First-principles data

According to GGA-PBEsol, hexagonal La2VMoN4 (P-6m2) (biaxially strained by +3% in the (0001) plane) has an εzz (z normal to the (0001) plane) of -2.536 %.